At the r2SCAN level, the Mg-In-Sn compound Mg₂InSn₃ (Cmmm) shows an unsigned quadrupole coupling constant (QCC) of In of 116 MHz and a highest zero-field quadrupole resonance frequency of the In nuclei of 18.7 MHz.
At the r2SCAN level, the Ti-Ni-Ir compound TiNiIr₂ (P4/mmm) shows an unsigned quadrupole coupling constant (QCC) of Ni of 5.37 MHz and a highest zero-field quadrupole resonance frequency of the Ni nuclei of 2.69 MHz.
According to r2SCAN, the hafnium titanium oxide HfTiO₄ (I4₁/a) has an unsigned quadrupole coupling constant (QCC) of Ti of 39.8 MHz, a highest zero-field quadrupole resonance frequency of the Ti nuclei of 8.54 MHz, an electric field gradient (EFG) Vzz at oxygen nuclei of -2.01 ×10²¹ V/m², a (Vxx − Vyy)/Vzz at the O site of 0.50, an unsigned quadrupole coupling constant (QCC) of O of 1.24 MHz and a highest zero-field quadrupole resonance frequency of the O nuclei of 0.357 MHz.
According to r2SCAN, the Pd-Au-In compound PdAu₆In₂ (C2/m) has an unsigned quadrupole coupling constant (QCC) of In of 38.0 MHz and a highest zero-field quadrupole resonance frequency of the In nuclei of 6.25 MHz.
At the r2SCAN+U level, K2NaNiF6 (I4/mmm) shows an unsigned quadrupole coupling constant (QCC) of Na of 1.51 MHz, a highest zero-field quadrupole resonance frequency of the Na nuclei of 0.754 MHz, an electric field gradient (EFG) Vzz at nickel nuclei of 16.0 ×10²¹ V/m², a (Vxx − Vyy)/Vzz at the Ni site of 0.00, an unsigned quadrupole coupling constant (QCC) of Ni of 62.5 MHz and a highest zero-field quadrupole resonance frequency of the Ni nuclei of 31.3 MHz.
According to r2SCAN, KCuTiSe₂S (P2₁/m) has an unsigned quadrupole coupling constant (QCC) of Cu of 7.20 MHz, a highest zero-field quadrupole resonance frequency of the Cu nuclei of 3.64 MHz, an electric field gradient (EFG) Vzz at titanium nuclei of -2.55 ×10²¹ V/m², a (Vxx − Vyy)/Vzz at the Ti site of 0.40, an unsigned quadrupole coupling constant (QCC) of Ti of 15.2 MHz and a highest zero-field quadrupole resonance frequency of the Ti nuclei of 3.21 MHz.
At the r2SCAN+rVV10 level, the barium strontium arsenide BaSrAs₂ (Cm) shows an unsigned quadrupole coupling constant (QCC) of Sr of 20.5 MHz and a highest zero-field quadrupole resonance frequency of the Sr nuclei of 3.23 MHz.
According to r2SCAN+U, CuCrTaO6 (P42nm) has an unsigned quadrupole coupling constant (QCC) of Cr of 25.6 MHz, a highest zero-field quadrupole resonance frequency of the Cr nuclei of 13.4 MHz, an electric field gradient (EFG) Vzz at tantalum nuclei of 14.2 ×10²¹ V/m², a (Vxx − Vyy)/Vzz at the Ta site of 0.15, an unsigned quadrupole coupling constant (QCC) of Ta of 1087 MHz and a highest zero-field quadrupole resonance frequency of the Ta nuclei of 232 MHz.
At the r2SCAN level, CuBS2 (I-42d) shows an unsigned quadrupole coupling constant (QCC) of B of 0.014 MHz, a highest zero-field quadrupole resonance frequency of the B nuclei of 0.007 MHz, an electric field gradient (EFG) Vzz at sulfur nuclei of -11.3 ×10²¹ V/m², a (Vxx − Vyy)/Vzz at the S site of 0.92, an unsigned quadrupole coupling constant (QCC) of S of 19.0 MHz and a highest zero-field quadrupole resonance frequency of the S nuclei of 10.8 MHz.
According to r2SCAN, Nb2CuGa (P4/mmm) has an unsigned quadrupole coupling constant (QCC) of Cu of 21.7 MHz, a highest zero-field quadrupole resonance frequency of the Cu nuclei of 10.8 MHz, an electric field gradient (EFG) Vzz at gallium nuclei of -5.77 ×10²¹ V/m², a (Vxx − Vyy)/Vzz at the Ga site of 0.00, an unsigned quadrupole coupling constant (QCC) of Ga of 23.9 MHz and a highest zero-field quadrupole resonance frequency of the Ga nuclei of 11.9 MHz.
According to r2SCAN+U, K₂NiWO₂(PO₄)₂ (P4₁2₁2) has an unsigned quadrupole coupling constant (QCC) of Ni of 8.41 MHz, a highest zero-field quadrupole resonance frequency of the Ni nuclei of 4.22 MHz, an electric field gradient (EFG) Vzz at tungsten nuclei of 25.1 ×10²¹ V/m², a (Vxx − Vyy)/Vzz at the W site of 0.68, an electric field gradient (EFG) Vzz at phosphorus nuclei of 3.33 ×10²¹ V/m² and a (Vxx − Vyy)/Vzz at the P site of 0.82.
According to r2SCAN, the Pt-Ga-Bi compound Pt₅GaBi (P4/mmm) has an unsigned quadrupole coupling constant (QCC) of Bi of 100 MHz and a highest zero-field quadrupole resonance frequency of the Bi nuclei of 16.7 MHz.
According to r2SCAN, RbTaTeO₆ (P3̄1c) has an unsigned quadrupole coupling constant (QCC) of O of 5.78 MHz and a highest zero-field quadrupole resonance frequency of the O nuclei of 1.73 MHz.
According to r2SCAN, the strontium ruthenium rhodium antimonide SrRuRhSb₂ (I4̄m2) has an unsigned quadrupole coupling constant (QCC) of Ru of 33.0 MHz, a highest zero-field quadrupole resonance frequency of the Ru nuclei of 9.90 MHz, an electric field gradient (EFG) Vzz at rhodium nuclei of -1.33 ×10²¹ V/m², a (Vxx − Vyy)/Vzz at the Rh site of 0.00, an electric field gradient (EFG) Vzz at antimony nuclei of 10.8 ×10²¹ V/m² and a (Vxx − Vyy)/Vzz at the Sb site of 0.61.
At the r2SCAN level, the Mg-Ni-Ir compound MgNiIr₂ (Cm) shows an unsigned quadrupole coupling constant (QCC) of Ni of 6.74 MHz and a highest zero-field quadrupole resonance frequency of the Ni nuclei of 3.44 MHz.
At the r2SCAN+rVV10 level, the cesium thallium thorium bromide CsTlThBr₆ (P3̄1c) shows an unsigned quadrupole coupling constant (QCC) of Br of 63.5 MHz and a highest zero-field quadrupole resonance frequency of the Br nuclei of 33.3 MHz.